{"compound": "Ba4MgAgSn4", "space_group": "Cm", "method": "r2SCAN", "remark": "doubtful: the cells may differ in a second way, such as a distortion that only some of them made, so their differences needn't come from the stated change", "Ba₂AgSn₂–Ba₂MgSn₂ mixing energy (C2/m endmembers as reference) [meV/atom]": 7.716}